{"formula": "Al₃InN₆Sc₂", "sg": "C2/m", "xc": "LDA", "remark": "doubtful", "directionally averaged hole effective mass (harmonic mean) [m_e]": 0.606}
{"formula": "Zn4Si3GeN8", "sg": "P1", "xc": "PBE+D3(BJ)", "remark": "doubtful: it includes the strain energy of another functional's geometry", "energy relative to the composition-weighted average of ZnGeN₂ and ZnSiN₂ in their Pna21 forms [meV per atom]": 4.500}
{"formula": "MnP-type PtSi", "case": "(001) facet, slab thickness = 11.9 Å", "xc": "MACE-MPA-0 (machine-learned potential)", "surface energy γ [J/m^2]": 1.39}
{"formula": "Sb4SeTe5", "sg": "P2/m", "case": "sheet, 2 layers", "xc": "r2SCAN", "electron affinity χ [eV]": 4.27}
{"formula": "Au3AgIn", "sg": "P3m1", "xc": "PBE", "remark": "without LO-TO splitting", "highest Γ-point phonon frequency [cm^-1]": 141}
{"formula": "Cl₂Fe", "sg": "R3̄m", "case": "isolated sheet, 1L", "xc": "rev-vdW-DF2", "DOS within ~0.2 eV of E_F [states/eV per atom]": 0.803, "spin polarization near the Fermi level [%]": -100, "largest atomic spin magnetic moment [Bohr magnetons]": 3.499}
{"formula": "B1 CdO", "case": "(001) facet, slab thickness = 9.4 Å", "xc": "LDA", "remark": "doubtful", "work function [eV]": 5.30}
{"formula": "CoFeNi", "sg": "P3m1", "case": "(112̄0) facet, slab thickness = 6.3 Å", "xc": "PW91", "DOS within ~0.2 eV of E_F [states/eV per atom]": 1.195, "spin polarization near the Fermi level [%]": -73.26, "largest atomic spin magnetic moment [Bohr magnetons]": 3.074}
{"formula": "Al₂Ga₃Sb₅", "sg": "Cm", "experimental value": "Al0.4Ga0.6Sb (alloy, F-43m): band gap = 1.16 eV (300 K, cast ingot, p-type 8.6e17 to 2.8e18 cm-3, optical)", "xc": "mBJ", "calculated max. energy gap near E_F [eV]": 1.238, "calculated E_LUMO − E_HOMO [eV]": 1.238}
{"formula": "AsGa₃P₂", "sg": "P3m1", "case": "(112̄0) facet, slab thickness = 7.9 Å", "xc": "vdW-DF-cx", "ionization potential [eV]": 5.14}
{"formula": "monoclinic AlNbO4", "sg": "C2/m", "case": "(100) surface, 5.8 Å film", "xc": "PBE", "mean nearest-neighbour (NN) spacing [Å]": 1.853, "height difference between the highest and lowest nuclei in the film [Å]": 4.081, "smallest interatomic separation [Å]": 1.816}
{"formula": "C₂NbTa", "sg": "P6̄m2", "case": "(112̄0) facet, slab thickness = 4.6 Å", "xc": "PBE", "DOS within ~0.2 eV of E_F [states/eV per atom]": 0.606}